First-principles data

At the PET-MAD-S 1.6 (machine-learned potential) level, Fr2K2OI2 [I4/mmm] shows an elastic stiffness coefficient c11 of 16.77 GPa, an elastic stiffness coefficient c12 of 12.81 GPa, an elastic stiffness coefficient c13 of 3.62 GPa, an elastic stiffness coefficient c33 of 9.57 GPa and an elastic stiffness coefficient c44 of -6.90 GPa.
According to PET-OMat-S (machine-learned potential), BaSrPdSi [R3m] has an elastic stiffness coefficient c11 of 48.89 GPa, an elastic stiffness coefficient c12 of 21.81 GPa, an elastic stiffness coefficient c13 of 0.22 GPa, an elastic stiffness coefficient c33 of 0.19 GPa and an elastic stiffness coefficient c44 of -0.04 GPa.
At the PET-OMat-S (machine-learned potential) level, SnAgSb [P4/nmm] shows an elastic stiffness coefficient c11 of 56.75 GPa, an elastic stiffness coefficient c12 of 35.31 GPa, an elastic stiffness coefficient c13 of 42.57 GPa, an elastic stiffness coefficient c33 of 64.79 GPa and an elastic stiffness coefficient c44 of -3.93 GPa.
According to rVV10, La2OS2 [P4/nmm] (remark: doubtful: the cell is unstable against strain in DFT) has an elastic stiffness coefficient c11 of 126.5 GPa, an elastic stiffness coefficient c12 of 45.37 GPa, an elastic stiffness coefficient c13 of 40.13 GPa, an elastic stiffness coefficient c33 of 92.90 GPa and an elastic stiffness coefficient c44 of -7.77 GPa.
At the rVV10 level, TlSnCl3 [R-3] shows an elastic stiffness coefficient c11 of 22.40 GPa, an elastic stiffness coefficient c12 of 18.20 GPa, an elastic stiffness coefficient c13 of 9.85 GPa, an elastic stiffness coefficient c33 of 15.44 GPa and an elastic stiffness coefficient c44 of 2.50 GPa.
At the PET-OMAD-S (machine-learned potential) level, Au3Ge [Pm-3m] shows an elastic stiffness coefficient c11 of 106.9 GPa, an elastic stiffness coefficient c12 of 113.5 GPa and an elastic stiffness coefficient c44 of -14.06 GPa.
At the DFT (PBEsol) level, VRuCuZn [F-43m] (remark: doubtful: the cell is unstable against strain in DFT) shows an elastic stiffness coefficient c11 of 188.2 GPa, an elastic stiffness coefficient c12 of 208.5 GPa and an elastic stiffness coefficient c44 of 76.21 GPa.
According to MACE-MPA-0 (machine-learned potential), VNb3 [Fm-3m] has an elastic stiffness coefficient c11 of 236.6 GPa, an elastic stiffness coefficient c12 of 111.2 GPa and an elastic stiffness coefficient c44 of -5.57 GPa.
According to DFT (PBEsol), Ge4SSeTe2 [R3m] (remark: doubtful: the cell is unstable against strain in DFT) has an elastic stiffness coefficient c11 of 49.61 GPa, an elastic stiffness coefficient c12 of 69.25 GPa, an elastic stiffness coefficient c13 of 7.32 GPa, an elastic stiffness coefficient c33 of 38.99 GPa and an elastic stiffness coefficient c44 of 12.62 GPa.
According to MACE-MPA-0 (machine-learned potential), SrHg2Ga2 [I4/mmm] has an elastic stiffness coefficient c11 of 50.06 GPa, an elastic stiffness coefficient c12 of 32.07 GPa, an elastic stiffness coefficient c13 of 39.85 GPa, an elastic stiffness coefficient c33 of 62.52 GPa and an elastic stiffness coefficient c44 of -22.69 GPa.
According to PET-OMAD-S (machine-learned potential), CdGeN2 [R-3m] has an elastic stiffness coefficient c11 of 76.27 GPa, an elastic stiffness coefficient c12 of 64.77 GPa, an elastic stiffness coefficient c13 of 68.53 GPa, an elastic stiffness coefficient c33 of 250.0 GPa and an elastic stiffness coefficient c44 of -126.9 GPa.
According to PET-OMat-S (machine-learned potential), InAl3BN5 [R3m] has an elastic stiffness coefficient c11 of 83.54 GPa, an elastic stiffness coefficient c12 of 348.6 GPa, an elastic stiffness coefficient c13 of 80.30 GPa, an elastic stiffness coefficient c33 of 471.4 GPa and an elastic stiffness coefficient c44 of 63.64 GPa.